First-principles data

Rh₂Y₃Li (space group P-3m1, No. 164) | DFT (r2SCAN) | reflectance at 450 nm: 37 % | reflectance at 550 nm: 45 % | reflectance at 633 nm: 54 % | reflectance at 650 nm: 54 %
Sn₄InMg₃Sr₂ (space group P-4m2, No. 115) | DFT (r2SCAN) | modulus of the indium nuclear quadrupole coupling e²Qq/h: 55.0 MHz | highest-frequency In NQR line: 9.17 MHz
Ir₂Ru₃Ca₂B₄ (space group Fmmm, No. 69) | DFT (r2SCAN) | ε2^inter(3 eV): 11 | ε2^inter(5 eV): 7.4
CrGa₂La₃O₉ (space group P-3m1, No. 164) | r2SCAN+U | calculated direct band gap: 2.86 eV
Zn₃Au₄Nb (space group P4/mmm, No. 123) | DFT (r2SCAN) | energy width ΔE of the hyperbolic window: 0.00 eV | avg. Im ε_inter for λ from 800 to 2500 nm: 41
ThRb₂Te₃ (space group C2/m, No. 12) | r2SCAN+rVV10 | ΔEf: -1.5 eV/atom
Be₅Hf (space group P6/mmm, No. 191) | DFT (r2SCAN) | Hf 5d orbital occupancy per atom: 2.8 | normalized first moment of the occupied Hf 5d projected density of states about EF: -2.26 eV
Mn₂Li₃Cl₈ (space group C2/m, No. 12) | hybrid DFT (HSE06) | calculated band-gap energy: 0.0 eV
AgRb₂PS₄ (space group P-1, No. 2) | r2SCAN+rVV10 | ratio of bulk modulus to shear modulus: 2.25 | speed of longitudinal sound waves: 3.23 km s⁻¹ | transverse acoustic velocity: 1.71 km s⁻¹ | mean acoustic wave velocity: 1.91 km s⁻¹ | characteristic Debye temperature Θ: 190 K | κ_min: 0.41 W/(m·K)
SnPdSe₄ (space group C2/m, No. 12) | r2SCAN+rVV10 | electron effective mass m*: 0.52 m_e
SnIn₄Zn₃Sr₂ (space group P-4m2, No. 115) | DFT (r2SCAN) | total DOS at the Fermi energy calculated with SOC: 0.25 per eV per atom
ordered Rb₀.₅Na₀.₅InBr₂ (space group P2/m, No. 10) | r2SCAN+rVV10 shifted to the HSE06 gap | refractive index along the b axis at 589 nm: 2.06 | refractive index at 589 nm in a direction 7° from the a axis: 2.06 | n (λ = 589 nm, E nearly ⊥ ab): 2.09
In₃Pt₂Pd₇ (space group Fmmm, No. 69) | DFT (r2SCAN) | ΔEf: -0.5 eV/atom
ordered Zr₀.₅Ti₂.₅N₂ (space group C2/m, No. 12) | DFT (r2SCAN) | Zr 4d orbital occupancy per atom: 2.5 | normalized first moment of the occupied Zr 4d projected density of states about EF: -4.26 eV | Ti 3d orbital occupancy per atom: 2.7 | normalized first moment of the occupied Ti 3d projected density of states about EF: -2.42 eV | N 2p orbital occupancy per atom: 4.1 | normalized first moment of the occupied N 2p projected density of states about EF: -5.40 eV
K3IrCl6 (space group P21/c) | r2SCAN+rVV10 shifted to the HSE06 gap | n (λ = 589 nm, E nearly ⊥ ab): 1.81 | refractive index along the b axis at 589 nm: 1.81 | refractive index at 589 nm in a direction 4° from the a axis: 1.82
BiFe₆Y₁₂ (space group Im-3, No. 204) | DFT (r2SCAN) | plasma energy: 1.60 eV | rms band velocity at the Fermi level: 1.63 ×10⁵ m/s | λ × ρ0: 35.7 ×10⁻¹⁶ Ω m² | transport spin polarisation: 49 %